We ran HSE on the (112̄0) face of InZnF₆ (R3̄, No. 148) (13.2 Å thick layer) and found that its computed energy gap is 0.0 eV.
We ran GAM on the (110) surface of PdAgZnIn (F-43m) (4.5 Å film) and found that its computed energy gap is 0.0 eV.
We ran HSE12s on InCrS3 (Cmc21) and found that its computed energy gap is 1.8 eV.
We ran LDA on a two-dimensional structure of Nb₂PtS₄Se₂ (C2/m, No. 12) (1L) and found that its computed energy gap is 0.0 eV.
When the (100) face of InPd₂Ti₂ (P4/mbm, No. 127) (7.4 Å thick layer) is calculated with r2SCAN+SOC, the computed energy gap is 0.0 eV.
We ran LDA on a two-dimensional structure of SnWS₄ (Pmmn, No. 59) (4L) and found that its computed energy gap is 0.0 eV.
When a slab cut parallel to the (101̄0) plane of NiCo₅Fe₆ (parent-cubic {211} orientation, with a thickness of about 10 Å) is calculated with HSE12s, the computed energy gap is 0.0 eV.
We ran HSE on a (010) film of Pb3Sn2Se5 (about 9 Å thick ({100} on the underlying cubic axes)) and found that its computed energy gap is 0.9 eV.
When the (112̄0) face of CdPb₄STe₄ (R3̄m, No. 166) (8.8 Å thick layer) is calculated with GGA-PBEsol, the computed energy gap is 0.9 eV.
We ran HSEsol on the (110) surface of MnCo3Ga4 (P4/mmm) (7.9 Å film) and found that its computed energy gap is 0.0 eV.
We ran HSE on Zn₃TiZr₂ (P4/mmm, No. 123) and found that its computed energy gap is 0.0 eV.
When the (010) surface of Y4N2S2Se (C2/m) (5.7 Å film) is calculated with HISS, the computed energy gap is 2.1 eV.
We ran MS-B86bl on PtTaSe₅ (Cmcm, No. 63) and found that its computed energy gap is 0.0 eV.
When RuW₅Ta₆ (Immm, No. 71) is calculated with HSE, the computed energy gap is 0.0 eV.
When Bi₂S₃ (P31c, No. 159) is calculated with GGA-PBEsol, the computed energy gap is 0.5 eV. In experiments on Bi2S3 (orthorhombic, Pnma), the band gap is 1.3 eV.
We ran HSE on tetragonal TiPbO₃ (P4mm, No. 99) and found that its computed energy gap is 3.2 eV.
When Sn₄S₇O (R3, No. 146) is calculated with HSE, the computed energy gap is 0.0 eV.
We ran vdW-DF on the (101̄0) face of NiIr (R3̄m, No. 166) (5.3 Å thick layer) and found that its computed energy gap is 0.0 eV.
We ran HSE on the (100) surface of SnGe2 (I-4m2) (8.4 Å film, hydrogen-capped) and found that its computed energy gap is 1.0 eV.
When the (110) face of NiPdSb (F4̄3m, No. 216) (8.3 Å thick layer) is calculated with HISS, the computed energy gap is 0.0 eV.
When LiH₄AsCO₃ (P2₁/c, No. 14) is calculated with HSE06+D3, the computed energy gap is 6.3 eV.
We ran HSE03 on the (101) face of CoLaSb₂ (P4/nmm, No. 129) (4.0 Å thick layer) and found that its computed energy gap is 0.0 eV.
When the (101̄0) face of Sr₂NH (R3̄m, No. 166) (5.4 Å thick layer) is calculated with WC (remark: doubtful: the gap is so narrow that the bands may be crossed or inverted), the computed energy gap is 0.1 eV.
We ran PBEsol+U on the (100) face of VNbO₅ (P4/nmm, No. 129) (16.9 Å thick layer) and found that its computed energy gap is 1.8 eV.
When Pt₂HfSe₄TeS (P1, No. 1) is calculated with r2SCAN+D3(BJ), the computed energy gap is 0.5 eV.
We ran evGW@r2SCAN on NaAlSe2 (I-42d) and found that its computed energy gap is 4.8 eV.
We ran HSE on a slab cut parallel to the (112̄0) plane of GaZnAg (t ≈ 9 Å, outermost Ag atoms replaced with Cu) and found that its computed energy gap is 0.0 eV.
When the (110) face of SnOsNbLi (F4̄3m, No. 216) (6.7 Å thick layer) is calculated with rev-vdW-DF2, the computed energy gap is 0.0 eV.
We ran B1WC on SnCdO₃ (R3c, No. 161) and found that its computed energy gap is 2.3 eV. In experiments on SnCdO3 (perovskite), the band gap is 3.0 eV.
We ran HSE on the (100) surface of V2WSi2 (P4/mbm) (12.9 Å film) and found that its computed energy gap is 0.0 eV.
When the (001) surface of SrPdP (P213) (6.4 Å film) is calculated with HSE, the computed energy gap is 0.0 eV.
We ran mBEEF on a slab cut parallel to the (001) plane of Ag₄Au (parent-cubic {100} orientation, with a thickness of about 10 Å) and found that its computed energy gap is 0.0 eV.